{"formula": "Mg2Zn2S3Te", "sg": "P3m1", "xc": "PET-MAD-S 1.6 (machine-learned potential)", "lowest optical phonon at the zone centre (negative if imaginary) [cm⁻¹]": 40.20}
{"formula": "pyrite-type silica", "sg": "Pa-3", "experimental value": "SiO2 (quartz (amethyst), P3121): size of the birefringence = 0.009 (single crystal); SiO2 (quartz, P3121): refractive index = 1.55 (rounded); SiO2 (α-quartz, P3121): electronic permittivity = 2.4", "xc": "DFT-PBEsol", "lowest optical phonon at the zone centre (negative if imaginary) [cm⁻¹]": 320.9, "mean electronic relative permittivity": 4.064, "long-wavelength refractive index (mean over directions)": 2.016, "birefringence (extraordinary less ordinary index)": 0.000}
{"formula": "Sr2IrAuC", "sg": "P4/mmm", "xc": "MACE-MPA-0 (machine-learned potential)", "lowest optical phonon at the zone centre (negative if imaginary) [cm⁻¹]": 28.74}
{"formula": "Mg2Cd2SSe3", "sg": "P3m1", "xc": "DFT (LDA)", "lowest optical phonon at the zone centre (negative if imaginary) [cm⁻¹]": 31.19}
{"formula": "Ga3Pd", "sg": "Cmcm", "xc": "PET-OMat-S (machine-learned potential)", "lowest optical phonon at the zone centre (negative if imaginary) [cm⁻¹]": 16.14}
{"formula": "CoPdO2 delafossite", "xc": "HSE12s", "lowest optical phonon at the zone centre (negative if imaginary) [cm⁻¹]": 176.9}
{"formula": "Pt2ZrMgSr", "sg": "I-4m2", "xc": "PET-OMat-S (machine-learned potential)", "lowest optical phonon at the zone centre (negative if imaginary) [cm⁻¹]": 91.82}
{"formula": "GeS2", "sg": "I-42d", "case": "-1.2% biaxial strain in the (110) plane", "xc": "HISS", "lowest optical phonon at the zone centre (negative if imaginary) [cm⁻¹]": 102.8}
{"formula": "AlRbSe2", "sg": "I4/mcm", "xc": "PET-OMAD-S (machine-learned potential)", "lowest optical phonon at the zone centre (negative if imaginary) [cm⁻¹]": 57.11, "mean lattice thermal conductivity at 300 K [W/(m K)]": 2.352, "lattice thermal conductivity across the c axis at 300 K [W/(m K)]": 1.015, "lattice thermal conductivity along the c axis at 300 K [W/(m K)]": 5.025, "mean lattice thermal conductivity at 300 K with a single isotope of each element [W/(m K)]": 2.387}
{"formula": "CaBi", "sg": "P63/mmc", "case": "+1.6% biaxial strain in the (0001) plane, other dimensions held", "xc": "PET-OMat-S (machine-learned potential)", "lowest optical phonon at the zone centre (negative if imaginary) [cm⁻¹]": 51.01}
{"formula": "NbCo4Ag", "sg": "F-43m", "xc": "PET-OMat-S (machine-learned potential)", "lowest optical phonon at the zone centre (negative if imaginary) [cm⁻¹]": 122.4}
{"formula": "InGa2P2As", "sg": "I-4m2", "case": "at 0.5 GPa", "xc": "DFT-r2SCAN", "lowest optical phonon at the zone centre (negative if imaginary) [cm⁻¹]": 72.77, "mean lattice thermal conductivity at 300 K [W/(m K)]": 36.60, "lattice thermal conductivity across the c axis at 300 K [W/(m K)]": 39.97, "mean lattice thermal conductivity at 300 K with a single isotope of each element [W/(m K)]": 37.39}
{"formula": "TaNi2Cu", "sg": "Pmmm", "xc": "DFT-r2SCAN", "lowest optical phonon at the zone centre (negative if imaginary) [cm⁻¹]": 107.4}
{"formula": "Hg3Se2Te", "sg": "Imm2", "xc": "DFT-PBEsol", "lowest optical phonon at the zone centre (negative if imaginary) [cm⁻¹]": 20.12}
{"formula": "CdCu2SiS4", "sg": "Pmn21", "case": "under an applied pressure of 10 GPa", "xc": "DFT-PBEsol", "lowest optical phonon at the zone centre (negative if imaginary) [cm⁻¹]": 31.80, "mean electronic relative permittivity": 7.868, "long-wavelength refractive index (mean over directions)": 2.805}
{"formula": "Rb3AuI2", "sg": "I4/mmm", "xc": "DFT-r2SCAN", "lowest optical phonon at the zone centre (negative if imaginary) [cm⁻¹]": 18.45, "mean electronic relative permittivity": 2.910, "long-wavelength refractive index (mean over directions)": 1.706, "birefringence (extraordinary less ordinary index)": -0.007}
{"formula": "RhNi2Zn3", "sg": "P4/mmm", "xc": "DFT-r2SCAN", "lowest optical phonon at the zone centre (negative if imaginary) [cm⁻¹]": 118.3}
{"formula": "Ag5ZrSb", "sg": "P4/mmm", "xc": "DFT-HSE06", "lowest optical phonon at the zone centre (negative if imaginary) [cm⁻¹]": 48.62}
{"formula": "ZrSnS3Se", "sg": "Cm", "xc": "rVV10", "lowest optical phonon at the zone centre (negative if imaginary) [cm⁻¹]": 38.79}
{"formula": "Pd3VTi4", "sg": "P4/mmm", "xc": "PET-MAD-S 1.6 (machine-learned potential)", "lowest optical phonon at the zone centre (negative if imaginary) [cm⁻¹]": 63.32}
{"formula": "Ag2BaBr8", "sg": "I422", "case": "uniaxially strained by +2% along [110]", "xc": "PET-MAD-S 1.6 (machine-learned potential)", "remark": "doubtful: it relaxed to a cell whose proportions differ from the given one's by over 8%", "lowest optical phonon at the zone centre (negative if imaginary) [cm⁻¹]": 21.81}
{"formula": "Ca4BaTe5", "sg": "C2/m", "xc": "MACE-MPA-0 (machine-learned potential)", "lowest optical phonon at the zone centre (negative if imaginary) [cm⁻¹]": 52.35}
{"formula": "titanium monoxide (TiO)", "sg": "P-62m", "case": "+4.5% (0001) biaxial strain, out-of-plane dimension fixed", "xc": "DFT-HSE06", "lowest optical phonon at the zone centre (negative if imaginary) [cm⁻¹]": 243.6}
{"formula": "SnNi3", "sg": "I4/mmm", "case": "under biaxial strain of -2% in the (110) plane", "xc": "DFT-r2SCAN", "lowest optical phonon at the zone centre (negative if imaginary) [cm⁻¹]": 166.7}